First-principles data

Compound; Space group; Case; Functional; Remark; Result
Bi2CuScS5; Cmc21, no. 36; electrons; r2SCAN+SOC; The undoped crystal's own electrons and holes change the coefficient by 10 μV/K or more up to 10¹⁹ per cm³ at 900 K, and the second set's often at heavier doping and lower temperature too. Those values hang on the gap, and on giving electrons and holes the same relaxation time. r2SCAN usually makes a gap too narrow. HSE06 gives these bands a gap of 1.32 eV; "Seebeck coefficient at 600 K and a carrier concentration of 1e+18 cm⁻³ -608 μV K⁻¹; Seebeck coefficient at 600 K and a carrier concentration of 1e+19 cm⁻³ -420 μV K⁻¹; Seebeck coefficient at 600 K and a carrier concentration of 1e+20 cm⁻³ -237 μV K⁻¹; Seebeck coefficient at 600 K and a carrier concentration of 1e+21 cm⁻³ -79 μV K⁻¹"
InGaF6; R-3, no. 148; holes; r2SCAN+SOC; The holes are so heavy that they may hop rather than move in bands, which the calculation assumes; "Seebeck coefficient at 600 K and a carrier concentration of 1e+18 cm⁻³ 887 μV K⁻¹; Seebeck coefficient at 600 K and a carrier concentration of 1e+19 cm⁻³ 689 μV K⁻¹; Seebeck coefficient at 600 K and a carrier concentration of 1e+20 cm⁻³ 491 μV K⁻¹; Seebeck coefficient at 600 K and a carrier concentration of 1e+21 cm⁻³ 294 μV K⁻¹"
SbAsTeSe2; R3m; electrons; r2SCAN+SOC; The undoped crystal's own electrons and holes change the coefficient by 10 μV/K or more up to 10¹⁹ per cm³ at 600 K and up to 10¹⁹ at 900 K, and the second set's often at heavier doping and lower temperature too. Those values hang on the gap, and on giving electrons and holes the same relaxation time. r2SCAN usually makes a gap too narrow. HSE06 gives these bands a gap of 0.32 eV; "Seebeck coefficient at 600 K and a carrier concentration of 1e+18 cm⁻³ -95 μV K⁻¹; Seebeck coefficient at 600 K and a carrier concentration of 1e+19 cm⁻³ -196 μV K⁻¹; Seebeck coefficient at 600 K and a carrier concentration of 1e+20 cm⁻³ -126 μV K⁻¹"
BaAl2(P2O7)2; P-1, no. 2; electrons; HSE06+SOC; -; "Seebeck coefficient at 600 K and a carrier concentration of 1e+18 cm⁻³ -524 μV K⁻¹; Seebeck coefficient at 600 K and a carrier concentration of 1e+19 cm⁻³ -327 μV K⁻¹; Seebeck coefficient at 600 K and a carrier concentration of 1e+20 cm⁻³ -147 μV K⁻¹; Seebeck coefficient at 600 K and a carrier concentration of 1e+21 cm⁻³ -30 μV K⁻¹"
CuGeON; Pmc21, no. 26; holes; HSE06+SOC; -; "Seebeck coefficient at 600 K and a carrier concentration of 1e+18 cm⁻³ 639 μV K⁻¹; Seebeck coefficient at 600 K and a carrier concentration of 1e+19 cm⁻³ 441 μV K⁻¹; Seebeck coefficient at 600 K and a carrier concentration of 1e+20 cm⁻³ 245 μV K⁻¹; Seebeck coefficient at 600 K and a carrier concentration of 1e+21 cm⁻³ 71 μV K⁻¹"
rock salt RbI; Fm-3m, no. 225; electrons; HSE06+SOC; -; "Seebeck coefficient at 600 K and a carrier concentration of 1e+18 cm⁻³ -443 μV K⁻¹; Seebeck coefficient at 600 K and a carrier concentration of 1e+19 cm⁻³ -250 μV K⁻¹; Seebeck coefficient at 600 K and a carrier concentration of 1e+20 cm⁻³ -91 μV K⁻¹"
Ruddlesden–Popper Nd2Ti2O5S2; -; electrons; r2SCAN+SOC; The undoped crystal's own electrons and holes change the coefficient by 10 μV/K or more up to 10¹⁸ per cm³ at 900 K, and the second set's often at heavier doping and lower temperature too. Those values hang on the gap, and on giving electrons and holes the same relaxation time. r2SCAN usually makes a gap too narrow. In the DFT code and without spin-orbit coupling, HSE06 gives these bands a gap of 2.02 eV; "Seebeck coefficient at 600 K and a carrier concentration of 1e+18 cm⁻³ -634 μV K⁻¹; Seebeck coefficient at 600 K and a carrier concentration of 1e+19 cm⁻³ -436 μV K⁻¹; Seebeck coefficient at 600 K and a carrier concentration of 1e+20 cm⁻³ -238 μV K⁻¹; Seebeck coefficient at 600 K and a carrier concentration of 1e+21 cm⁻³ -61 μV K⁻¹"
BS2; P21/c, no. 14; electrons; r2SCAN+SOC; -; "Seebeck coefficient at 600 K and a carrier concentration of 1e+18 cm⁻³ -768 μV K⁻¹; Seebeck coefficient at 600 K and a carrier concentration of 1e+19 cm⁻³ -570 μV K⁻¹; Seebeck coefficient at 600 K and a carrier concentration of 1e+20 cm⁻³ -374 μV K⁻¹; Seebeck coefficient at 600 K and a carrier concentration of 1e+21 cm⁻³ -190 μV K⁻¹"
GeRuS; Pmn21, no. 31; electrons; HSE06+SOC; -; "Seebeck coefficient at 600 K and a carrier concentration of 1e+18 cm⁻³ -638 μV K⁻¹; Seebeck coefficient at 600 K and a carrier concentration of 1e+19 cm⁻³ -440 μV K⁻¹; Seebeck coefficient at 600 K and a carrier concentration of 1e+20 cm⁻³ -252 μV K⁻¹; Seebeck coefficient at 600 K and a carrier concentration of 1e+21 cm⁻³ -109 μV K⁻¹"
CaAlO(BO3); Ccc2, no. 37; electrons; HSE06+SOC; -; "Seebeck coefficient at 600 K and a carrier concentration of 1e+18 cm⁻³ -500 μV K⁻¹; Seebeck coefficient at 600 K and a carrier concentration of 1e+19 cm⁻³ -304 μV K⁻¹; Seebeck coefficient at 600 K and a carrier concentration of 1e+20 cm⁻³ -129 μV K⁻¹"
MoO3; R3c, no. 161; holes; HSE06+SOC; -; "Seebeck coefficient at 600 K and a carrier concentration of 1e+18 cm⁻³ 849 μV K⁻¹; Seebeck coefficient at 600 K and a carrier concentration of 1e+19 cm⁻³ 650 μV K⁻¹; Seebeck coefficient at 600 K and a carrier concentration of 1e+20 cm⁻³ 452 μV K⁻¹; Seebeck coefficient at 600 K and a carrier concentration of 1e+21 cm⁻³ 257 μV K⁻¹"
CaTaO2N; Pmc21, no. 26; electrons; HSE06+SOC; -; "Seebeck coefficient at 600 K and a carrier concentration of 1e+18 cm⁻³ -592 μV K⁻¹; Seebeck coefficient at 600 K and a carrier concentration of 1e+19 cm⁻³ -397 μV K⁻¹; Seebeck coefficient at 600 K and a carrier concentration of 1e+20 cm⁻³ -226 μV K⁻¹; Seebeck coefficient at 600 K and a carrier concentration of 1e+21 cm⁻³ -119 μV K⁻¹"
B20 RhGe; P213; holes; HSE06+SOC; -; "Seebeck coefficient at 600 K and a carrier concentration of 1e+18 cm⁻³ 31 μV K⁻¹; Seebeck coefficient at 600 K and a carrier concentration of 1e+19 cm⁻³ 32 μV K⁻¹; Seebeck coefficient at 600 K and a carrier concentration of 1e+20 cm⁻³ 36 μV K⁻¹; Seebeck coefficient at 600 K and a carrier concentration of 1e+21 cm⁻³ 60 μV K⁻¹"
Sb2Te5; C2/m, no. 12; holes; HSE06+SOC; -; "Seebeck coefficient at 600 K and a carrier concentration of 1e+18 cm⁻³ 394 μV K⁻¹; Seebeck coefficient at 600 K and a carrier concentration of 1e+19 cm⁻³ 322 μV K⁻¹; Seebeck coefficient at 600 K and a carrier concentration of 1e+20 cm⁻³ 149 μV K⁻¹; Seebeck coefficient at 600 K and a carrier concentration of 1e+21 cm⁻³ 40 μV K⁻¹"
HgZnTe2; P-4m2, no. 115; electrons; r2SCAN+SOC; The undoped crystal's own electrons and holes change the coefficient by 10 μV/K or more up to 10¹⁸ per cm³ at 900 K, and the second set's often at heavier doping and lower temperature too. Those values hang on the gap, and on giving electrons and holes the same relaxation time. r2SCAN usually makes a gap too narrow. HSE06 gives these bands a gap of 0.67 eV; "Seebeck coefficient at 600 K and a carrier concentration of 1e+18 cm⁻³ -200 μV K⁻¹; Seebeck coefficient at 600 K and a carrier concentration of 1e+19 cm⁻³ -84 μV K⁻¹"
geversite (PtSb2); -; holes; r2SCAN+SOC; The undoped crystal's own electrons and holes change the coefficient by 10 μV/K or more up to 10¹⁹ per cm³ at 300 K, up to 10²⁰ at 600 K and up to 10²⁰ at 900 K, and the second set's often at heavier doping and lower temperature too. Those values hang on the gap, and on giving electrons and holes the same relaxation time. HSE06 gives these bands a gap of 0.11 eV; "Seebeck coefficient at 600 K and a carrier concentration of 1e+18 cm⁻³ 64 μV K⁻¹; Seebeck coefficient at 600 K and a carrier concentration of 1e+19 cm⁻³ 82 μV K⁻¹; Seebeck coefficient at 600 K and a carrier concentration of 1e+20 cm⁻³ 172 μV K⁻¹; Seebeck coefficient at 600 K and a carrier concentration of 1e+21 cm⁻³ 86 μV K⁻¹"
Ag2SiTe2Se; Cmc21; electrons; HSE06+SOC; -; "Seebeck coefficient at 600 K and a carrier concentration of 1e+18 cm⁻³ -381 μV K⁻¹; Seebeck coefficient at 600 K and a carrier concentration of 1e+19 cm⁻³ -205 μV K⁻¹; Seebeck coefficient at 600 K and a carrier concentration of 1e+20 cm⁻³ -125 μV K⁻¹; Seebeck coefficient at 600 K and a carrier concentration of 1e+21 cm⁻³ -71 μV K⁻¹"
GaAl2(PO4)3; C2, no. 5; electrons; r2SCAN+SOC; -; "Seebeck coefficient at 600 K and a carrier concentration of 1e+18 cm⁻³ -518 μV K⁻¹; Seebeck coefficient at 600 K and a carrier concentration of 1e+19 cm⁻³ -322 μV K⁻¹; Seebeck coefficient at 600 K and a carrier concentration of 1e+20 cm⁻³ -142 μV K⁻¹"
K2PdP2; Cmcm, no. 63; electrons; HSE06+SOC; -; "Seebeck coefficient at 600 K and a carrier concentration of 1e+18 cm⁻³ -781 μV K⁻¹; Seebeck coefficient at 600 K and a carrier concentration of 1e+19 cm⁻³ -583 μV K⁻¹; Seebeck coefficient at 600 K and a carrier concentration of 1e+20 cm⁻³ -385 μV K⁻¹; Seebeck coefficient at 600 K and a carrier concentration of 1e+21 cm⁻³ -191 μV K⁻¹"
Sr2ZnP2; Cmc21, no. 36; holes; r2SCAN+SOC; -; "Seebeck coefficient at 600 K and a carrier concentration of 1e+18 cm⁻³ 537 μV K⁻¹; Seebeck coefficient at 600 K and a carrier concentration of 1e+19 cm⁻³ 342 μV K⁻¹; Seebeck coefficient at 600 K and a carrier concentration of 1e+20 cm⁻³ 172 μV K⁻¹; Seebeck coefficient at 600 K and a carrier concentration of 1e+21 cm⁻³ 78 μV K⁻¹"
Cu3VSeS3; R3m; holes; HSE06+SOC; -; "Seebeck coefficient at 600 K and a carrier concentration of 1e+18 cm⁻³ 652 μV K⁻¹; Seebeck coefficient at 600 K and a carrier concentration of 1e+19 cm⁻³ 456 μV K⁻¹; Seebeck coefficient at 600 K and a carrier concentration of 1e+20 cm⁻³ 270 μV K⁻¹; Seebeck coefficient at 600 K and a carrier concentration of 1e+21 cm⁻³ 117 μV K⁻¹"
orthorhombic SmF3; -; electrons; HSE06; -; "Seebeck coefficient at 600 K and a carrier concentration of 1e+18 cm⁻³ -755 μV K⁻¹; Seebeck coefficient at 600 K and a carrier concentration of 1e+19 cm⁻³ -557 μV K⁻¹; Seebeck coefficient at 600 K and a carrier concentration of 1e+20 cm⁻³ -360 μV K⁻¹; Seebeck coefficient at 600 K and a carrier concentration of 1e+21 cm⁻³ -172 μV K⁻¹"
Sr4Al6WO16; I-43m, no. 217; holes; HSE06+SOC; -; "Seebeck coefficient at 600 K and a carrier concentration of 1e+18 cm⁻³ 667 μV K⁻¹; Seebeck coefficient at 600 K and a carrier concentration of 1e+19 cm⁻³ 469 μV K⁻¹; Seebeck coefficient at 600 K and a carrier concentration of 1e+20 cm⁻³ 274 μV K⁻¹; Seebeck coefficient at 600 K and a carrier concentration of 1e+21 cm⁻³ 98 μV K⁻¹"
MoTe2; P-6m2, no. 187; electrons; HSE06+SOC; -; "Seebeck coefficient at 600 K and a carrier concentration of 1e+18 cm⁻³ -689 μV K⁻¹; Seebeck coefficient at 600 K and a carrier concentration of 1e+19 cm⁻³ -491 μV K⁻¹; Seebeck coefficient at 600 K and a carrier concentration of 1e+20 cm⁻³ -296 μV K⁻¹; Seebeck coefficient at 600 K and a carrier concentration of 1e+21 cm⁻³ -126 μV K⁻¹"